Simulation summary

## reaction NiCl* → Ni* + Cl* on Al/Ni-terminated NiAl(110) precovered with 6.4 CH per nm², surface cell area 0.94 nm²
harmonic transition-state theory on optB88-vdW//rev-vdW-DF2 results
remark: the same calculation in rev-vdW-DF2 missed its lab check on clean surfaces' barriers; the surface itself rearranges; the layer rearranges into a lower form than its reference; the layer has a lower arrangement that the search missed; counts from the reactant's rearranged layer
log10 of the forward rate constant in s⁻¹ at 200 °C: 9.2
log10 of the forward rate constant in s⁻¹ at 300 °C: 9.8
log10 of the forward rate constant in s⁻¹ at 400 °C: 10.2